At the DD-r2SCAN level, a substitutional cobalt impurity at the hafnium site in monoclinic HfO2 (P21/c) (net spin 4 μB at charge -1 and 3 μB at charge -2) (remark: such values missed their lab check) shows a vertical PL energy, conduction band electron captured by the defect at q = -1 of 2.99 eV and a vertical defect-to-conduction-band transition energy, initial charge -2 of 5.03 eV.

At the harmonic transition-state theory on rev-vdW-DF2 level, the elementary step *Al(CH3)2 + *MoCl5 → *Al(CH3)2Cl + *MoCl4 on the Mo(111) surface (remark: this method missed its lab check on barriers; no saddle was found on the path; further bonds break past the saddle) shows a lg(k_rev/s⁻¹) at 300 °C, site-normalised, unit coverages of 7.6.

At the RPBE level, a single Mo adatom on W-substituted Cu(111) (W in 1/4 of the top layer) (remark: the same calculation in r2SCAN+rVV10 missed its lab check on metal adatoms; a lower site may have been missed; the adatom is metastable, as it's lower once it enters or rearranges the surface; functionals disagree on its spin; the added element's arrangement is assumed) shows an adsorption energy relative to the free atom (negative = bound) of -3.994 eV.

According to r2SCAN+rVV10, the band of the Mo-Cl stretch of Cl bonded to Mo (mixed with the skeletal bend at Mo bonded to Cl and three O; one mode per cell) at the reacting site after the step O-H* + MoO2Cl2 → O-MoO2Cl* + HCl on hydroxylated cubic bixbyite In2O3(111) at a bridging OH coverage of 3.4 per nm² (1.8 nm² cell) (remark: such values missed their lab check in r2SCAN+rVV10; the product may have lower forms) has a ν̃_harm of 452 cm^-1 and a harmonic frequency ω of the deuterated analog (D for H) of 452 cm^-1.

According to r2SCAN+rVV10, the antipolar Pbca phase of Hf0.5Zr0.5O2 with 12.5% of the cations replaced by Y, another 6.25% by Ge and 3.12% of the O atoms removed for charge compensation (stress-free, one quasi-random Hf13Zr13Y4Ge2O62 cell) (remark: not checked against measurements) has a shortest pseudocubic lattice parameter of 5.042 Å, an intermediate axis length of the pseudocubic unit cell of 5.107 Å and a longest pseudocubic axis of 5.239 Å.

At the r2SCAN+rVV10 level, the reaction Ga* + 3 CF3COOH(g) → Ga vacancy holding 3 H + Ga(CF3COO)3(g) at a top Ga atom (originally bonded to 3 O) on Ga2O3(010) (β phase, bare surface) (1.37 nm² cell) (remark: this method missed its lab check on which materials etch; the surface is metastable, as it has a lower form) shows a ΔE_rxn per atom removed (overall reaction) of -3.33 eV.

According to r2SCAN+rVV10 with PBEsol's Born charges and ε∞, a rutile cell of 8 TiO2 formula units with 1 Ti replaced with Pb and 2 H inserted interstitially (lowest arrangement found, stress-free, space group Cm, the ideal rutile cell's axes a ≤ b, single domain at 0 K and fixed strain) (remark: this method missed its lab check; undoped rutile TiO2 comes out much too soft) has a b-axis large-signal dielectric constant κ for a ±1 MV/cm field swing of 41.9, a field-induced polarization at 1 MV/cm along the b axis, for the stiffer field polarity of 3.56 μC/cm2, a stored energy density ∫E dP from 0 to 1 MV/cm along b, on the stiffer side of the P–E curve of 1.76 J/cm³, an induced polarisation along the b axis at 1 MV/cm (softer polarity) of 3.69 μC/cm2 and a dielectric energy density at 1 MV/cm applied in the more easily polarised sense of the b axis of 1.84 J/cm³.

At the HSE06 on r2SCAN geometries level, an O atom (neighbours In at 2.10 Å (which has 4 O), In at 2.11 Å (6 O), In at 2.15 Å (5 O); 3.28 Å from the defect) at an O vacancy (charge +1; the missing O was bonded to 1 In and 2 Zn; nearest metals Zn at 1.7 Å, In at 2.2 Å, Zn at 2.3 Å, Zn at 3.7 Å and In at 4.0 Å) in reduced-density amorphous InGaZnO4 (ρ = 5.24 g cm⁻³) (remark: a learned potential made the glass; this form is never the stable one in HSE06) shows a s-like net spin within the atom's PAW radius of 0.009 electrons and a p contribution to the atom's net spin in its projector augmented-wave (PAW) sphere of 0.089 electrons.